Calculated properties

r²SCAN predicts that La$_{12}$In$_{3}$Bi (P4/mmm, No. 123) has a bulk modulus of 36 GPa.
r²SCAN+U gives LaCoTcO$_{6}$ (P312, No. 149) a volume of 12.6 Å³/atom.